Computed values

[r²SCAN] La6Ga2Al (Immm): plasma energy = 1.44 eV, root-mean-square Fermi velocity = 1.76 ×10⁵ m/s, ρ0λ product = 45.6 ×10⁻¹⁶ Ω m², ωp,min = 1.34 eV, maximum plasma energy ħω_p = 1.58 eV, ρλ along the most favorable axis = 39.5 ×10⁻¹⁶ Ω m²